{"formula": "hydroxylated α-quartz SiO2(0001) (9.7 geminal silanols/nm²)", "case": "etch step (*O)SiF3 + H(g) → *O• + SiHF3(g) (H• breaking the last Si-O back bond, from the Si side; once the site has reacted with 1 HF), 1.44 nm² surface cell", "xc": "HSE06-D3(BJ)//r2SCAN+rVV10", "lowest unoccupied orbital energy ε_LUMO of the slab relative to E_vac (post-step, any volatile product removed) [eV]": -5.89}
{"formula": "H-covered Ge(111) with one adatom bound to each topmost Ge", "case": "etch step (*Ge)SiF3 + HCl(g) → *GeH + SiClF3(g) (HCl breaking the last Si-Ge back bond), 1.25 nm² surface cell", "xc": "r2SCAN+rVV10", "remark": "its k-points omit Γ, so the gap may be too wide", "lowest unoccupied orbital energy ε_LUMO of the slab relative to E_vac (post-step, any volatile product removed) [eV]": -3.20}
{"formula": "Si(100)-(2×1), with one OH and one H on each dimer, and every OH on the same side of the row", "case": "reaction O-H* + O-InMe2* → (O)2InMe* + CH4 (later ligand exchange; following O-H* + InMe3 → O-InMe2* + CH4; the grafted In is bonded to one O and one OH of the surface), 1.18 nm² cell", "xc": "HSE06-D3(BJ)//r2SCAN+rVV10", "remark": "its k-points omit Γ, so the gap may be too wide", "lowest unoccupied eigenvalue of the final-state slab (E_vac = 0, any gas-phase product removed) [eV]": -2.84}